First-principles data

In2CdGa5Se6S2 in Cm, far pair by SCAN+rVV10 (remark: doubtful: it includes the strain energy of another functional's geometry) => pair interaction energy (negative = attractive) 0.122 eV
Ti9Ge2Te16 in R3m, #160, far pair by HSE (remark: doubtful: it includes the strain energy of another functional's geometry) => pair interaction energy (negative = attractive) 0.187 eV
Ag13Al2Ga11O26 in P-1, close pair by GGA-PBEsol => pair interaction energy (negative = attractive) -0.015 eV
W2Mo2Si6GeC9 in Cm, #8, far pair by GGA-PBEsol (remark: doubtful: the reference from which the result counts may be unsound) => pair interaction energy (negative = attractive) -0.052 eV
Li18Th9As16Se2 in C2/m, close pair by r2SCAN+D4 (remark: doubtful: it includes the strain energy of another functional's geometry) => pair interaction energy (negative = attractive) 0.116 eV
In2Al9GeAs2Sb10 in Pm, #6, close pair by MACE-MPA-0 (machine-learned potential) (remark: doubtful: the cell, or its vacuum, may be too small for this result) => pair interaction energy (negative = attractive) 0.009 eV
Ti11PbAl4O2 in P4mm, middle pair by r2SCAN+rVV10 (remark: doubtful: it includes the strain energy of another functional's geometry) => pair interaction energy (negative = attractive) 0.019 eV
YIn7P8 in Fmmm, #69, close pair by MS0 (remark: doubtful: it includes the strain energy of another functional's geometry) => pair interaction energy (negative = attractive) -0.055 eV
Sn2Pb19S15Se6 in P1, #1, close pair by optB86b-vdW (remark: doubtful: it includes the strain energy of another functional's geometry) => pair interaction energy (negative = attractive) -0.034 eV
In8PCAs6 in Amm2, middle pair by PET-MAD-S 1.6 (machine-learned potential) => pair interaction energy (negative = attractive) 0.055 eV
In3Ga2AlGeSb5 in Fmm2, #42, middle pair by GGA-PBEsol (remark: doubtful) => pair interaction energy (negative = attractive) -0.024 eV
In3Ga6As8Te in Cm, #8, close pair by BEEF-vdW (remark: doubtful: it includes the strain energy of another functional's geometry) => pair interaction energy (negative = attractive) 0.506 eV
Al2Fe25 in I4/mmm, #139, middle pair by DFT-LDA (remark: doubtful: it includes the strain energy of another functional's geometry) => pair interaction energy (negative = attractive) -12.31 eV
Hg3Zn12S3As2Se10 in Cm, #8, close pair by GGA-PBEsol (remark: doubtful) => pair interaction energy (negative = attractive) -0.172 eV
Ge2Si13As in P1, #1, middle pair by HSE (remark: doubtful: it includes the strain energy of another functional's geometry) => pair interaction energy (negative = attractive) 0.001 eV
Mg6PSe5 in Cm, #8, close pair by GGA-PBEsol (remark: doubtful) => pair interaction energy (negative = attractive) -1.690 eV